First-principles data

mBJ run on YSc2N3 (P2/m), neutral fluorine at an interstitial site (F_i), 24-atom cell finished: computed largest gap near EF = 0.473 eV, computed gap between the highest occupied and lowest unoccupied levels = 0.000 eV
BLYP run on BaSi (Cmcm), (100) surface, 9.9 Å film finished: DOS within ~0.2 eV of EF = 0.697 states/eV per atom
GGA-PBEsol run on NbMo2 (Fmmm), Ta substituting for Nb, 8.33% Ta finished: DOS within ~0.4 eV of EF = 0.572 states/eV per atom
MACE-MPA-0 (machine-learned potential) run on ZrTiO4 (P2/c), (010) surface, 11.0 Å film finished: γ_surf = 1.52 J/m²